First-principles data

At the DFT-HSE06 level, Cu2AuTe6 (P-31m, no. 162) (in the unit cell of Pd2AuTe6) shows a calculated energy band gap of 0.00 eV.
According to LDA (VWN), RePtSe2Te2 (P-3m1, no. 164) has a calculated energy band gap of 0.00 eV.